Computed values

Formula, Symmetry, Case, Functional, Remark, Result
wurtzite InN, -, "oxygen interstitial, charge +1, 1 unpaired electron, no free-carrier scattering, 1e20 defects/cm³", PBEsol (partly with r²SCAN force constants) + T-matrix and Boltzmann transport, "the same calculation in r2SCAN missed its lab check on dopants that give free carriers; the defect's scattering is probably a little low; leaves out scattering by the defect's spin or reorientation; from a small supercell, whose images affect the defect strongly; the host's gap nearly or wholly closes in this functional; rough, as an atom is too loosely held to be harmonic", lattice thermal conductivity perpendicular to the c axis at 300 K 48.2 W/(m K); lattice thermal conductivity along the c axis at 300 K 50.8 W/(m K)
B1 MgO, -, "hafnium substitutional on magnesium, charge +1, 1 unpaired electron, no free-carrier scattering, 1e20 defects/cm³", PBEsol (partly with r²SCAN force constants) + T-matrix and Boltzmann transport, the same calculation in r2SCAN missed its lab check on dopants that give free carriers; leaves out scattering by the defect's spin or reorientation; the force constants are rough; sensitive to a small gap between the defect's levels, phonon thermal conductivity at 300 K with the defect's mass mismatch but unchanged force constants 42.3 W/(m K)
4H-SiC, P63mc, "Ca on C's site, 4H polytype, hexagonal (h) C site, charge +3, 1 unpaired electron, Ca relaxed off the site, no free-carrier scattering, averaged over directions", r²SCAN + T-matrix and Boltzmann transport, "this method missed its lab check on dopants that give free carriers; the defect's scattering is probably a little low; leaves out scattering by the defect's spin or reorientation; may not be converged in the phonon mesh; rough, as it's largely extrapolated to long waves; rough, as its electronic state depends on the k-points", "κ_ph (T = 300 K, n_def = 1 × 10²¹ cm⁻³) 47.4 W/(m K)"
c-In₂O₃, -, "lanthanum substitutional on indium, C2-symmetric In site, charge +2, no free-carrier scattering", PBEsol (partly with r²SCAN force constants) + T-matrix and Boltzmann transport, "the same calculation in r2SCAN missed its lab check on dopants that give free carriers; the defect's scattering is probably a little low; rough, as an atom is too loosely held to be harmonic", lattice contribution to the thermal conductivity at 300 K with 1 × 10¹⁷ defects per cm³ 12.8 W/(m K); κ_lat(300 K) at a defect concentration of 1×10¹⁸ cm⁻³ 12.6 W/(m K); lattice thermal conductivity at 300 K for a defect concentration of 1 × 10¹⁹ cm⁻³ 11.4 W/(m K); 300 K lattice thermal conductivity at a defect density of 1E20 cm-3 7.35 W/(m K)
α-Ga₂O₃, -, "manganese substitutional on gallium, charge +1, 3 unpaired electrons, no free-carrier scattering, 1e20 defects/cm³, averaged over directions", r²SCAN + T-matrix and Boltzmann transport, this method missed its lab check on dopants that give free carriers; the defect's scattering is probably a little low; leaves out scattering by the defect's spin or reorientation, phonon thermal conductivity at 300 K with defect-induced force-constant changes but no mass difference 15.8 W/(m K)
monoclinic HfO₂, "P2₁/c, #14", "arsenic interstitial, charge +3, no free-carrier scattering, 1e20 defects/cm³, axes a < b < c", PBEsol (partly with r²SCAN force constants) + T-matrix and Boltzmann transport, the same calculation in r2SCAN missed its lab check on dopants that give free carriers; the defect's scattering is probably a little low; the host's anharmonic force constants fit less well than usual, lattice thermal conductivity along the a axis at 300 K 9.56 W/(m K); phonon thermal conductivity in the b direction at 300 K 10.7 W/(m K); lattice thermal conductivity perpendicular to the ab plane at 300 K 8.30 W/(m K)
ZnTe, "F-43m, #216", "oxygen substitutional on tellurium, neutral, O relaxed off the site", r²SCAN + T-matrix and Boltzmann transport, this method missed its lab check, "lattice contribution to the thermal conductivity at 300 K with 1 × 10¹⁷ defects per cm³ 18.0 W/(m K); κ_lat(300 K) at a defect concentration of 1×10¹⁸ cm⁻³ 17.7 W/(m K); lattice thermal conductivity at 300 K for a defect concentration of 1 × 10¹⁹ cm⁻³ 15.0 W/(m K); 300 K lattice thermal conductivity at a defect density of 1E20 cm-3 8.04 W/(m K); κ_ph (T = 300 K, n_def = 1 × 10²¹ cm⁻³) 2.76 W/(m K)"
B4 ZnO, -, "iron interstitial, charge +2, 4 unpaired electrons, no free-carrier scattering, 1e20 defects/cm³", HSE06 (partly with r²SCAN force constants) + T-matrix and Boltzmann transport, the same calculation in r2SCAN missed its lab check on dopants that give free carriers; the defect's scattering is probably a little low; leaves out scattering by the defect's spin or reorientation, lattice thermal conductivity perpendicular to the c axis at 300 K 29.3 W/(m K); lattice thermal conductivity along the c axis at 300 K 26.9 W/(m K)
ZB GaAs, -, "tantalum substitutional on gallium, charge +2, no free-carrier scattering, 1e20 defects/cm³", HSE06 (partly with r²SCAN force constants) + T-matrix and Boltzmann transport, "the same calculation in r2SCAN missed its lab check on dopants that give free carriers; the defect's scattering is probably a little low; from a small supercell, whose images affect the defect strongly", phonon thermal conductivity at 300 K with defect-induced force-constant changes but no mass difference 25.7 W/(m K)
alpha-Al₂O₃, -, "phosphorus interstitial, charge -1, no free-carrier scattering, 1e20 defects/cm³", r²SCAN + T-matrix and Boltzmann transport, this method missed its lab check on dopants that give free carriers; the defect's scattering is probably a little low, lattice thermal conductivity perpendicular to the c axis at 300 K 24.3 W/(m K); lattice thermal conductivity along the c axis at 300 K 25.1 W/(m K)
cubic InP, "F-43m, #216", "sodium interstitial, charge +1, no free-carrier scattering, 1e20 defects/cm³", r²SCAN + T-matrix and Boltzmann transport, this method missed its lab check on dopants that give free carriers; the defect's scattering is probably a little low, "κ_L (300 K, massless defect, IFC perturbation only) 36.6 W/(m K)"
2H-AlN, -, "titanium substitutional on aluminum, charge -1, 2 unpaired electrons, no free-carrier scattering, 1e20 defects/cm³", r²SCAN + T-matrix and Boltzmann transport, this method missed its lab check on dopants that give free carriers; the defect's scattering is probably a little low; leaves out scattering by the defect's spin or reorientation, lattice thermal conductivity perpendicular to the c axis at 300 K 160 W/(m K); lattice thermal conductivity along the c axis at 300 K 149 W/(m K)
zinc-blende GaSb, -, "tungsten substitutional on gallium, charge +1, 2 unpaired electrons, no free-carrier scattering, 1e20 defects/cm³", r²SCAN + T-matrix and Boltzmann transport, this method missed its lab check on dopants that give free carriers; the defect's scattering is probably a little low; leaves out scattering by the defect's spin or reorientation, "lattice thermal conductivity (T = 300 K, boundary mean free path Λ_b = 20 nm) 3.63 W/(m K); lattice thermal conductivity (T = 300 K, boundary mean free path Λ_b = 100 nm) 7.24 W/(m K); lattice thermal conductivity (T = 300 K, boundary mean free path Λ_b = 1000 nm) 13.1 W/(m K)"
zinc-blende GeSi, -, "rhodium substitutional on silicon, ordered model, neutral, 1 unpaired electron, 1e20 defects/cm³", PBEsol (partly with r²SCAN force constants) + T-matrix and Boltzmann transport, "the same calculation in r2SCAN missed its lab check; leaves out scattering by the defect's spin or reorientation; rough, as its electronic state depends on the k-points; the real, disordered material conducts heat much less well", phonon thermal conductivity at 300 K with the defect's mass mismatch but unchanged force constants 60.4 W/(m K); phonon thermal conductivity at 300 K with defect-induced force-constant changes but no mass difference 30.5 W/(m K)
ZnInGaO₄, "R3m, #160", "titanium substitutional on gallium, ordered model, charge +1, no free-carrier scattering, 1e20 defects/cm³", r²SCAN + T-matrix and Boltzmann transport, "this method missed its lab check on dopants that give free carriers; the defect's scattering is probably a little low; the real, disordered material conducts heat much less well", lattice thermal conductivity along the c axis at 300 K 16.9 W/(m K)
β-Si₃N₄, "P6₃/m, #176", "carbon substitutional on nitrogen, 2c (on the threefold axis) N site, charge +1, C relaxed off the site, no free-carrier scattering, 1e20 defects/cm³, averaged over directions", r²SCAN + T-matrix and Boltzmann transport, this method missed its lab check on dopants that give free carriers; the defect's scattering is probably a little low; this method makes the pure crystal's conductivity far too high, phonon thermal conductivity at 300 K with defect-induced force-constant changes but no mass difference 141 W/(m K)
rutile SnO₂, "P4₂/mnm, #136", "aluminum substitutional on tin, neutral, 1 unpaired electron, averaged over directions", HSE06 (partly with r²SCAN force constants) + T-matrix and Boltzmann transport, the same calculation in r2SCAN missed its lab check; leaves out scattering by the defect's spin or reorientation, "lattice contribution to the thermal conductivity at 300 K with 1 × 10¹⁷ defects per cm³ 47.7 W/(m K); κ_lat(300 K) at a defect concentration of 1×10¹⁸ cm⁻³ 47.5 W/(m K); lattice thermal conductivity at 300 K for a defect concentration of 1 × 10¹⁹ cm⁻³ 45.3 W/(m K); 300 K lattice thermal conductivity at a defect density of 1E20 cm-3 33.2 W/(m K); κ_ph (T = 300 K, n_def = 1 × 10²¹ cm⁻³) 13.8 W/(m K)"
sphalerite ZnSe, -, "gallium substitutional on zinc, charge +1, no free-carrier scattering, 1e20 defects/cm³", HSE06 (partly with r²SCAN force constants) + T-matrix and Boltzmann transport, the same calculation in r2SCAN missed its lab check on dopants that give free carriers; the defect's scattering is probably a little low, phonon thermal conductivity at 300 K with defect-induced force-constant changes but no mass difference 16.2 W/(m K)
zinc-blende InAs, F-43m, "La on In's site, neutral", r²SCAN + T-matrix and Boltzmann transport, this method missed its lab check; the host's gap nearly or wholly closes in this functional, "lattice contribution to the thermal conductivity at 300 K with 1 × 10¹⁷ defects per cm³ 24.0 W/(m K); κ_lat(300 K) at a defect concentration of 1×10¹⁸ cm⁻³ 22.5 W/(m K); lattice thermal conductivity at 300 K for a defect concentration of 1 × 10¹⁹ cm⁻³ 17.3 W/(m K); 300 K lattice thermal conductivity at a defect density of 1E20 cm-3 10.0 W/(m K); κ_ph (T = 300 K, n_def = 1 × 10²¹ cm⁻³) 4.74 W/(m K)"
diamond cubic Si, "Fd-3m, #227", "molybdenum substitutional, charge -1, 1 unpaired electron, no free-carrier scattering, 1e20 defects/cm³", r²SCAN + T-matrix and Boltzmann transport, this method missed its lab check on dopants that give free carriers; leaves out scattering by the defect's spin or reorientation; sensitive to a small gap between the defect's levels, phonon thermal conductivity at 300 K with the defect's mass mismatch but unchanged force constants 87.1 W/(m K); phonon thermal conductivity at 300 K with defect-induced force-constant changes but no mass difference 102 W/(m K)